Computed values

DFT-PBEsol gives Nb3ZrCN3 (Pm) a shortest Zr–X distance (X in the first shell) of 2.247 Å and a d_max from Zr to its first coordination shell of 2.283 Å.

PBE+D3(BJ) gives Pt3ZrSe8 (P2/m, No. 10) a shortest Zr–X distance (X in the first shell) of 2.686 Å and a d_max from Zr to its first coordination shell of 2.694 Å.